{"formula": "Si–O bond scission in aqueous Si(OSiH3)(OH)2-OSiH3, a molecular model of SiO2, by H2O with the aid of HF", "case": "explicit solvation by 3 further H2O, 1 mol dm⁻³ etchant, associative mechanism as an alternative to the lowest route found", "xc": "ωB97M-V/C-PCM//B3LYP-D4", "remark": "this method missed its lab check", "Gibbs energy barrier at 25 °C (largest rise from the reactants or any minimum reached first) [kJ/mol]": 98.3}
{"formula": "Ge-H oxidation of GeH(GeH3)2-H (Ge cluster model) by H2O2(aq)", "case": "no further explicit waters, etchant at 1 mol/L, one-step oxidation", "xc": "ωB97M-V/C-PCM//B3LYP-D4", "remark": "this method missed its lab check; a closed shell was kept, though an open one is lower; B3LYP-D4 and ωB97M-V disagree, so the saddle may be misplaced; probably too high, as this functional overestimates saddles with a long O-O bond; ωB97M-V's barriers for Ge and SiGe are far above those from measured etch rates", "Gibbs energy barrier at 25 °C (largest rise from the reactants or any minimum reached first) [kJ/mol]": 171.0, "log10 of the Eyring rate per bond in s⁻¹ (25 °C, 1 mol/L of etchant)": -17.2}
{"formula": "aqueous cleavage of the B-N bond of B(OH)2-NHBH2 (a cluster model of boron nitride) by HF with H3O⁺", "case": "explicit solvation by 3 extra waters, 1 molar etchant in preassociated form, associative channel", "xc": "r2SCAN-D4/SMD//B3LYP-D4", "remark": "this method missed its lab check", "Gibbs energy barrier at 25 °C (largest rise from the reactants or any minimum reached first) [kJ/mol]": 56.9, "log10 of the Eyring rate per bond in s⁻¹ (25 °C, 1 mol/L of preassociated etchant)": 2.8}
{"formula": "the aqueous cleavage of the Si-N bond of Si(NHSiH3)2F-NHSiH3 (a cluster model of silicon nitride) by H3PO4", "case": "3 further explicit waters, etchant at 1 mol/L, associative path", "xc": "r2SCAN-D4/SMD//B3LYP-D4", "remark": "this method missed its lab check; ωB97M-V's Si-N barriers are far below those from measured etch rates", "Gibbs energy barrier at 25 °C (largest rise from the reactants or any minimum reached first) [kJ/mol]": 36.0, "log10 of the Eyring rate per bond in s⁻¹ (25 °C, 1 mol/L of etchant)": 6.5}